{"compound": "thermal ALD of Ni on Ni(111) from Ni(acac)2, then chd", "system": "doses: 10 Pa for 2 s then 100 Pa for 10 s, with 5 s purges, acac: acetylacetonate, chd: 1,3-cyclohexadiene", "method": "a mean-field microkinetic model on rev-vdW-DF2 (worse than guessing on published processes)", "remark": "this model missed its lab check; may miss an oxide, with no Hubbard U; the model has no sink for the precursor's carbon, so any that stays limits growth; no growth of Ni, with solid C favoured; that may be false, as this functional puts deposition too far uphill", "net Ni growth per cycle at 100 °C [atoms/nm²]": 0.00, "net Ni growth per cycle at 200 °C [atoms/nm²]": 0.10, "net Ni growth per cycle at 400 °C [atoms/nm²]": 0.00}